Calculated properties

[r²SCAN+rVV10] CaRb2S4U (P2/m, no. 10): formation energy from the elements = -1.9 eV per atom